Formula & Symmetry & Case & Method & Remark & Result \\
\hline
Ga-Zn-O in the amorphous phase (Ga:Zn at. ratio 1:2) & - & O atom (neighbours Ga at 1.82 Å (which has 3 O), Zn at 1.97 Å (5 O), Zn at 2.04 Å (4 O); 2.98 Å from the defect) at an O vacancy holding one H (charge 0; as H on metal; the missing O was bonded to 1 Ga and 2 Zn; nearest metals Zn at 1.2 Å, Ga at 1.7 Å, Zn at 2.5 Å, Zn at 3.3 Å and Ga at 3.4 Å) & r2SCAN & not checked against measurements; a learned potential made the glass; it may ionize in a larger cell; this form is never the stable one in HSE06 & isotropic component of the ¹⁷O hyperfine tensor -54.2 MHz; smallest-magnitude principal value of the ¹⁷O hyperfine tensor -42.4 MHz; principal ¹⁷O HFCC (middle in magnitude) -42.7 MHz; largest-magnitude ¹⁷O A-tensor principal component -77.6 MHz \\
the reaction SiClF3* → SiClF2* + F* on Co/Si-terminated CoSi2(110) & - & - & optB88-vdW//rev-vdW-DF2 & the same calculation in rev-vdW-DF2 missed its lab check; DFT didn't follow the whole path & E$_a$ from the adsorbed reactant 0.92 eV; transition-state energy relative to the gas-phase reactant 0.55 eV \\
α-Al2O3 & R-3c & Ca on Al's site next to Y on Al's site, charge 0, spin 1/2, about C1 symmetry, nucleus: O with 2 Al at 1.84 to 1.91 Å, 1 Y at 2.10 Å and 1 Ca at 2.23 Å, 2.26 Å from the atom with the most spin & HSE06 & - & smallest-magnitude principal value of the ¹⁷O hyperfine tensor -10.0 MHz; ¹⁷O HFC principal value A$_{ii}$ (second largest in magnitude) -10.4 MHz; principal component of A(¹⁷O) with the largest absolute value -146 MHz; core contribution to the ¹⁷O Fermi contact term 37.5 MHz \\
bare w-ZnO(10$\bar{1}$0) & - & ordered monolayer of the carboxylic acid C3H6O2 (R-COOH → RCOO* + H*, R = ethyl, H* on a surface anion), 2.98 molecules per nm², 1 per cell & optB88-vdW on rev-vdW-DF2 geometries & this kind of calculation missed its lab check; such changes were mostly too negative & coating-induced vacuum level shift without band bending -1.15 eV \\
2H-MoS2 & P63/mmc & Ta on Mo's site next to a vacancy of S, 2H polytype, at the measured lattice, charge -1 & r2SCAN & such values missed their lab check, which had only other elements & initial-state Mo 3d core-level shift (CLS) in binding energy vs. pristine bulk, mean over 2 atoms 2.5 Å from the defect centre -0.61 eV; initial-state S 2p core-level shift (CLS) in binding energy vs. pristine bulk, mean over 2 atoms 2.5 Å from the defect centre -0.65 eV; S 2p XPS binding energy shift from the pristine host (initial-state approximation, one atom 2.6 Å away from the defect center) -0.79 eV; initial-state S 2p core-level shift (CLS) in binding energy vs. pristine bulk, mean over 2 atoms 3.3 Å from the defect centre -0.40 eV; initial-state Mo 3d core-level shift (CLS) in binding energy vs. pristine bulk, mean over 2 atoms 3.4 Å from the defect centre -0.45 eV; initial-state S 2p core-level shift (CLS) in binding energy vs. pristine bulk, mean over 2 atoms 3.4 Å from the defect centre -0.61 eV \\
rhombohedral LaAlO$_3$ & - & Si at the La position ($\mathrm{Si_{La}}$), in the growth that favours it most, with chemical potentials relative to the elements of 0 eV for Si and -2.75 eV for La & r2SCAN with HSE06 band edges & not checked against measurements & formation energy (charge +1, Fermi level at VBM) 0.75 eV; formation energy (charge 0, Fermi level at VBM) 4.48 eV; formation energy (charge -1, Fermi level at VBM) 7.74 eV; defect formation energy with E$_F$ halfway between the VBM and CBM 3.41 eV \\
Si2N2O & Cmc21 & Ti on Si's site, net spin 2 μB at charge -2 and 1 μB at charge -3, in a metastable form at charge -2 & DD-r2SCAN & one charge is never the lowest (negative U); such barriers missed their lab check, and real ones can be far lower & classical electron capture barrier at charge -2 from the configuration coordinate diagram 0.61 eV; Marcus barrier for electron capture in charge state -2 0.71 eV \\
HfO$_2$ & Pca2$_1$, #29 & complex formed by interstitial H and Ti at the Hf position ($\mathrm{H_{i}}$–$\mathrm{Ti_{Hf}}$), charge +2, spin 1/2, about C1 symmetry, nucleus: Hf with 7 O at 2.11 to 2.22 Å, 2.16 Å from the atom with the most spin & DD-PBE0 on HSE06 geometries & hardly checked against measurements for such a metal; the electron may be partly the host's own; the isotropic part lacks core polarization & Hf-177 isotropic HFCC -13.2 MHz; axial part (A∥ − A$_{iso}$)/2 of the ¹⁷⁷Hf hyperfine tensor -0.47 MHz \\
single In atom on suspended pristine single-layer 1H-WSe$_2$, 2% biaxial tension applied & - & where it lands & r2SCAN+rVV10 & the spin state depends on the k-mesh & Hirshfeld magnetic moment of In 0.00 μB; total magnetisation 1 μB \\
a shorted capacitor of tetragonal (P4mm) PbTiO3 (001) between VN(001) electrodes & - & 16 cation planes thick, ending in TiO2 below and PbO above, rock-salt VN strained to fit the film, abrupt single-domain model, at the bottom electrode & PBEsol with a finer k-mesh on r2SCAN+rVV10 geometries & the same calculation in r2SCAN+rVV10 missed its lab check; the electrode is strained by up to 5.3%; sensitive to spin; carriers spilled into the film in r2SCAN+rVV10, so barriers and fields reflect a pinned band edge, not the interface; electrons in the film probably pin an interface's barrier; sensitive to the k-mesh; includes any change in the interface's bonding & change in the interfacial barrier E$_C$ − E$_F$ on ferroelectric switching (P away from minus toward the electrode) 0.42 eV \\
palladium interstitial in amorphous MoN & - & relaxed from the largest voids, mean over sites & RPBE on r2SCAN geometries & the same calculation in r2SCAN missed its lab check; a learned potential made the glass; some hops end in hardly any well; an estimate, as the glass settled further at some sites; the glass settled further at some sites; single hops understate the barrier to diffusion & solution energy at the saddle point of the lowest-barrier hop, relative to bulk Pd 2.25 eV \\
amorphous InGaZnO4 (cooled at 270 K/ps) & - & O atom (bonded to 2 In, 1 Ga and 1 Zn; 3.53 Å from the defect) at an O vacancy with one H 3.5 Å away (charge -1; as H on metal; the missing O was bonded to 1 In and 3 Zn; the metals nearest to the vacant site are In at 1.6 Å, In at 1.8 Å, Zn at 2.0 Å, Zn at 3.6 Å and In at 3.9 Å) & r2SCAN & not checked against measurements; a learned potential made the glass; metals trap two of the electrons, and in HSE06 such forms are almost never as stable as charge +1; includes a lasting rearrangement of the glass; without the cell's charged background, about 0.2 eV higher per unit of positive charge; with the core hole its sign may differ & initial-state ΔBE(O 1s) vs. the O mean in the defect-free film 0.42 eV; O 1s BE shift (initial state only, same atom, defective minus pristine) -0.13 eV \\
CHOH on EtCp-precovered Mo(110) (2.3 EtCp/nm²) & - & 1.75 nm² cell & RPBE//rev-vdW-DF2 & the same calculation in rev-vdW-DF2 missed its lab check on clean surfaces & ΔE$_f$ (vs. CH$_4$(g), H$_2$O(g), H$_2$(g)) 2.36 eV \\
(Mg, Hf) co-doped layered hexagonal GaN with 8.33% Mg and 8.33% Hf on the cation sites, layers held flat & - & clamped to the wurtzite phase's (0001) plane at 0% biaxial strain, one quasi-random Ga40Mg4Hf4N48 cell & r2SCAN+rVV10 & - & effective coordination number (ECN) of N 3.2; mean interatomic distance from N to its bonded neighbors 1.879 Å \\
a-InGaZnO (In:Ga:Zn = 2:1:3) & - & O atom (bonded to 1 In, 1 Ga and 2 Zn; 3.96 Å from the defect) at an O vacancy holding two H (charge +2; as one H on metal and a hydroxyl; the missing O was bonded to 3 In and 1 Zn; nearest metals In at 2.0 Å, Zn at 2.3 Å, In at 2.4 Å, In at 2.8 Å and Zn at 2.8 Å) & LAK on r2SCAN geometries & such values missed their lab check; a learned potential made the glass & C_Q(¹⁷O) 0.98 MHz \\
anion-substituted WZ Zn$_{0.67}$Mg$_{0.33}$O ([S] = 8.33% of anions) & - & stress-free, one quasi-random Zn32Mg16O44S4 cell & r2SCAN+rVV10 & - & mean q$_B$(Zn) 1.24 e; mean q$_B$(Mg) 1.74 e; mean q$_B$(S) -1.02 e; mean q$_B$(O) -1.44 e \\
RhAl & Pm$\bar{3}$m, #221 & interstitial He ($\mathrm{He_{i}}$), under 1 bar of He, if no compound forms & r2SCAN+rVV10 on rescaled r2SCAN geometries & not checked against measurements & base-10 logarithm of the solid solubility of helium at 100 °C in atoms per matrix atom -81.8; base-10 logarithm of the solid solubility of helium at 400 °C in atoms per matrix atom -47.7; base-10 logarithm of the solid solubility of helium at 800 °C in atoms per matrix atom -31.9 \\
bilayer of GaSe-type GaInS2 (S-Ga-In-S from the bottom) on GaSe midway between AbbA BaaB and AbbA CbbC stacking & - & sites lettered from the bottom, anions in capitals, strained to a common lattice & HSE06-D3(BJ) on r2SCAN+rVV10 geometries & not checked against measurements; sensitive to the layer spacing, which this method didn't relax & energy vs. the AbbA BaaB stacking 19.36 meV per unit cell \\
a-InGaZnO (In:Ga:Zn = 1:3:6) & - & O atom (bonded to 2 Ga and 1 Zn; 3.77 Å from the defect) at an O vacancy (charge 0; the missing O was bonded to 1 Ga and 3 Zn; nearest metals Zn at 1.4 Å, Ga at 1.6 Å, Zn at 2.4 Å, Zn at 2.6 Å and Zn at 3.3 Å) & r2SCAN & not checked against measurements; a learned potential made the glass; includes a lasting rearrangement of the glass; with the core hole its sign may differ & initial-state ΔBE(O 1s) vs. the O mean in the defect-free film -0.04 eV; O 1s BE shift (initial state only, same atom, defective minus pristine) -0.26 eV \\
isolated slab with 6 metal-atom layers built from bulk antipolar Pbca Hf$_{0.5}$Zr$_{0.5}$O$_2$ in the (001) orientation & - & indexed on a 10.0 × 5.2 × 5.1 Å cell, Hf and Zr in alternate planes, bare, doped with 2 Gd for Hf and 1 O vacancy per 53 Å² cell, dopants in the outermost cation layer & PBEsol on r2SCAN+rVV10 geometries & not checked against measurements; includes a lasting rearrangement of the host & E$_{sol}$ (from bixbyite Gd$_2$O$_3$, releasing m-HfO$_2$) -0.395 eV per Gd; change in vacuum-level offset upon doping (face nearer the dopants minus far face) -0.16 eV \\
bare Ir(111) & - & band of the antisymmetric C-H stretch of CH3 bonded to Si (6 modes per cell) at the reacting site before the step Cl* + SiMe3* → SiMe3Cl (earlier: SiMe3Cl dissociates at its bond to Cl), 1.0 nm² cell & r2SCAN+rVV10 & such values missed their lab check in r2SCAN+rVV10 & intensity-weighted ⟨ν̃_harm⟩ 3062 1/cm; anharmonic wavenumber ν̃_anh (Morse approximation) 2931 1/cm; harmonic frequency with H replaced by D 2264 1/cm \\
Ga-Zn-O in the amorphous phase (Ga:Zn at. ratio 1:5) & - & O atom (bonded to 4 Zn; 3.42 Å from the defect) at interstitial H (charge +1; as a hydroxyl; nearest metals Zn at 2.3 Å, Zn at 2.4 Å, Zn at 2.4 Å, Ga at 2.6 Å and Zn at 3.1 Å) & HSE06 on r2SCAN geometries & such values missed their lab check; a learned potential made the glass; includes a lasting rearrangement of the glass & C_Q(¹⁷O) -1.75 MHz \\
clean (0001) surface of the β polymorph of Si$_3$N$_4$ & - & band of the umbrella of CH3 bonded to N (mixed with the antisymmetric deformation of CH3 bonded to N; one mode per cell) at the reacting site after the step SiMe3(NMe2) → SiMe3* + NMe2*, 1.5 nm² cell & rev-vdW-DF2 & such values missed their lab check in r2SCAN+rVV10; the product may have lower forms & harmonic vibrational frequency 1428 1/cm \\
wurtzite AlN & P6$_3$mc, #186 & complex formed by Y at the Al position and Ca at the Al position ($\mathrm{Y_{Al}}$–$\mathrm{Ca_{Al}}$), charge +1, spin 1, about Cs symmetry & DD-PBE0 on HSE06 geometries & - & total spin-up minus spin-down population of the Al atoms -0.01 electrons; total spin-up minus spin-down population of the Ca atoms 0.10 electrons; total spin-up minus spin-down population of the N atoms 1.91 electrons; total spin-up minus spin-down population of the Y atoms 0.00 electrons \\
anatase (TiO$_2$) & - & complex formed by Y at the Ti position and Al at the Ti position ($\mathrm{Y_{Ti}}$–$\mathrm{Al_{Ti}}$), charge -1, spin 1/2, about Cs symmetry, nucleus: O with 1 Al at 1.89 Å and 2 Ti at 1.89 to 1.99 Å, 2.64 Å from the atom with the most spin, mean of 2 alike & r2SCAN on HSE06 geometries & this charge is never the stable one; in a test radical the isotropic part was over 25% off the all-electron value & isotropic hyperfine parameter a for ¹⁷O -11.5 MHz; ¹⁷O dipolar hyperfine coupling T (A∥ = a$_{iso}$ + 2T) -7.49 MHz \\
GaN & P6$_3$mc, #186 & nitrogen recoil atom, wurtzite structure, bonded to 4 Ga, 192-atom cell at 0 K, kicked about 3° off the line of one of its bonds, towards that neighbour, 3° from pointing at a bonded neighbour, 71° from the c axis, on a line that passes 0.1 Å from the Ga atom 1.9 Å ahead, one trajectory after a recoil of 29.7 eV & HSE06 on r2SCAN geometries & not checked against measurements & trajectory maximum of E$_{pot}$ − E$_{pot}$(perfect crystal) 25.46 eV \\
amorphous Al$_2$O$_3$ film with Mo(110) top and bottom electrodes and 6.2 × 10¹⁴ cm⁻² of extra oxygen & - & Si on Mo's site (0.3 Å into the electrode from the electrode's outer plane; nearest its centre are Si at 0.0 Å, Mo at 2.5 Å and Mo at 2.6 Å) in a stack & PBEsol on r2SCAN geometries & atoms' shifts narrowly missed their lab check; one small model of the interface; the stack has a lower, rebuilt form & initial-state O 1s XPS shift produced by the defect at a single atomic site 2.8 Å from its center -0.77 eV; initial-state Mo 3d XPS shift produced by the defect at a single atomic site 2.9 Å from its center 0.04 eV; initial-state Mo 3d XPS shift produced by the defect at a single atomic site 3.0 Å from its center -0.01 eV; initial-state O 1s XPS shift produced by the defect at a single atomic site 3.1 Å from its center -1.08 eV; initial-state Mo 3d XPS shift produced by the defect at a single atomic site 3.2 Å from its center 0.03 eV; initial-state O 1s XPS shift produced by the defect at a single atomic site 3.2 Å from its center -0.03 eV \\
bare TiSi$_2$ (001) substrate (C54 phase) & - & N atom (bonded to 2 C and W) of intact adsorbed W(NtBu)2(NMe2)2, coverage 0.64 per nm² & r2SCAN on r2SCAN+rVV10 geometries & the thin slab distorts; the surface is metastable, as it has a lower form; partly dissociated, with a bond stretched by over 18%; a bond of the surface opens & N Bader charge (ground state) -1.21 e; atoms-in-molecules (AIM) charge on N with the core vacancy present and its charge counted -1.18 e; ΔN$_{Bader}$ of the adsorbate (core-hole state minus ground state, overestimates charge transfer) 0.71 \\
single Ta adatom on Ru(0001) with both in-plane lattice constants reduced by 3% & - & - & RPBE & the same calculation in r2SCAN+rVV10 missed its lab check on metal adatoms & adatom binding energy relative to the free atom (negative = bound) -6.984 eV \\
monoclinic Ga$_2$O$_3$ & - & complex formed by Li at the Ga position and Al at the Ga position ($\mathrm{Li_{Ga}}$–$\mathrm{Al_{Ga}}$), charge -1, spin 1/2, on the Ga site with 4 O at a mean 1.84 Å and the Ga site with 6 O at a mean 2.00 Å, about C1 symmetry, nucleus: O with 2 Ga at 1.78 to 1.84 Å and 1 Li at 1.83 Å, 2.94 Å from the atom with the most spin & HSE06 & - & p-projected spin magnetization within the atom's PAW sphere 0.016 electrons \\
Te-site-doped CdTe (F-43m) with 2.3×10²⁰ P atoms per cm³ (1.56% of that sublattice) & - & periodic array of neutral dopants, at the undoped r2SCAN+rVV10 lattice & r2SCAN & not checked against measurements & change in the hole Fermi energy due to spin-orbit coupling (measured down from the valence band edge, rigid-band undoped host, same hole count) 0.075 eV \\
zinc-blende CdTe & F-43m & Bi on Cd's site & r2SCAN+rVV10 & - & minimum Bi–Te interatomic distance in charge state 0 2.98 Å; distance of the Bi atom from the lattice site, charge 0 0.96 Å \\